compound & symmetry & case & functional & remark & electron effective mass m* [mₑ] \\
\hline
ZrTi$_{3}$O$_{8}$ & Cmmm & +1.5% shear deformation between [100] and [010] & GFN1-xTB (tight binding) & doubtful & 1.59 \\
aluminum phosphate & I$\bar{4}$ & - & MS2 & - & 0.56 \\